When adsorbed cyclo-C(CHCH3)CCHCHCH on the (10-15) surface of ruthenium is calculated with r2SCAN+rVV10//rev-vdW-DF2 (remark: the same calculation in rev-vdW-DF2 missed its lab check), the formation energy (against CH4(g) and H2(g)) is 5.64 eV.